First-principles data

formula; space group; method; remark; ΔEf [eV per atom]; observed
IrRuSi2; Pmn21; SCAN; doubtful: it includes the strain energy of another functional's geometry; -0.71; -
MgZnMo2N4; P-3m1; GGA-PBEsol; -; -0.72; -
NaCoF6; R-3; BLYP; -; -1.98; -
Ba2SrMgO; P4/mmm; LAK; -; -1.14; -
Al2BiPTe4; P2/m; r2SCAN meta-GGA; -; 0.03; -
Sr2PtCu3; R-3m; WC; doubtful: it includes the strain energy of another functional's geometry; -0.23; -
ZnHg4SSeTe3; Cm; r2SCAN meta-GGA; -; -0.29; -
chromium(II) diphosphate; C2/m; r2SCAN meta-GGA; not the ground state; -2.25; -
CuSnBiTe; R3m; vdW-DF-cx; doubtful: it includes the strain energy of another functional's geometry; 0.04; -
Ba2Cu3O5; Cmmm; HSE06 hybrid DFT; -; -1.34; -
Sr2H2BrI; P4mm; r2SCAN meta-GGA; -; -1.56; -
Sr3In2O6; I4/mmm; r2SCAN meta-GGA; -; -2.46; -
ZnCu2GeTeSe3; Cm; GGA-PBEsol; -; -0.27; -
Nb6RuIr; Pm-3; OFR2; -; -0.34; -
Li2HgSiTe4; I-42m; r²SCAN+D4; -; -0.53; -
ScHf2Pt3; P4/mmm; HSE06 hybrid DFT; -; -1.17; -
Ca2Au2SeTeF2; P4mm; SevenNet-0 (machine-learned potential); -; -1.81; -
bismuth chromite; R3c; GGA-PBEsol; -; -1.61; -
In3AlGaSb5; Cm; r2SCAN meta-GGA; -; -0.24; -
LaRhP; P63/mmc; GGA-PBEsol; -; -1.27; -
AlCu; I41/amd; SG4; -; -0.13; AlCu (η2, C2/m): formation enthalpy = -39.9 kJ/mol
Cd3Zn5S8; P3m1; PBEsol+D3; doubtful: it includes the strain energy of another functional's geometry; -0.78; -
Cs4Ba3SrAs2Sb2; Fmm2; PET-OMAD-S+D3(BJ) (machine-learned potential); -; -0.77; -
Mg3CdZn4S8; P3m1; GGA-PBEsol; -; -1.01; -